## GeLi2O4Sr (space group #121)
r2SCAN meta-GGA results
average volume per atom: 11.7 A^3/atom

## AlCrF5 (space group P-1)
r²SCAN+U results
average volume per atom: 13.0 A^3/atom

## B6Mg4O5V4 (space group #166)
DFT (PBE) results
average volume per atom: 8.8 A^3/atom

## RaGa2Te4 (space group I-4)
r²SCAN+rVV10 results
average volume per atom: 37.8 A^3/atom

## Se2S10 (space group C2/m)
r²SCAN+D4 results
average volume per atom: 27.3 A^3/atom

## BeCs2O4Si (space group #36)
r²SCAN+rVV10 results
average volume per atom: 16.4 A^3/atom

## Al3FeO6 (space group #155)
r²SCAN+U results
average volume per atom: 8.9 A^3/atom

## AlH6Li2Na (space group #148)
r2SCAN meta-GGA results
average volume per atom: 9.1 A^3/atom